{"compound": "wurtzite AlN alloyed with Zn and Si at 16.7% and 16.7% of the cation sites, respectively", "system": "(0001) film at -1% biaxial strain, one quasi-random Al32Zn8Si8N48 cell, single domain", "method": "DFT (LDA)", "remark": "not checked against measurements", "stiffness tensor element c11 [GPa]": 397, "stiffness tensor element c12 [GPa]": 156, "stiffness tensor element c13 [GPa]": 115, "stiffness tensor element c33 [GPa]": 410, "stiffness tensor element c44 [GPa]": 102}
{"compound": "polar orthorhombic (Pca21) Hf0.5Zr0.5O2 with La on 6.25% of the cation sites and compensating vacancies on 1.56% of the O sites", "system": "(111) film at +3% biaxial strain, one quasi-random Hf15Zr15La2O63 cell, single domain, axis 1 the long one and 3 along the polarization as counted from fluorite", "method": "r²SCAN+rVV10", "remark": "not checked against measurements", "stiffness tensor element c11 [GPa]": 169, "stiffness tensor element c22 [GPa]": 296, "stiffness tensor element c33 [GPa]": 331, "stiffness tensor element c23 [GPa]": 87, "stiffness tensor element c13 [GPa]": 42, "stiffness tensor element c12 [GPa]": 24}
{"compound": "polar orthorhombic (Pca21) HfO2 with Zr on 75% of the cation sites, with the dopants filling adjacent cation planes in turn, normal to the polar phase's a axis", "system": "stress-free, Zr24Hf8O64 cell, single domain, axis 1 the long one and 3 along the polarization as counted from fluorite", "method": "DFT-HSE06", "remark": "not checked against measurements", "stiffness tensor element c11 [GPa]": 363, "stiffness tensor element c22 [GPa]": 410, "stiffness tensor element c33 [GPa]": 402, "stiffness tensor element c23 [GPa]": 132, "stiffness tensor element c13 [GPa]": 103, "stiffness tensor element c12 [GPa]": 139}
{"compound": "polar orthorhombic (Pca21) Hf0.5Zr0.5O2", "system": "(101) film at +1% biaxial strain, one quasi-random Hf16Zr16O64 cell, single domain, axis 1 the long one and 3 along the polarization as counted from fluorite", "method": "DFT (LDA)", "remark": "not checked against measurements", "stiffness tensor element c11 [GPa]": 397, "stiffness tensor element c22 [GPa]": 409, "stiffness tensor element c33 [GPa]": 387, "stiffness tensor element c23 [GPa]": 133, "stiffness tensor element c13 [GPa]": 123, "stiffness tensor element c12 [GPa]": 154}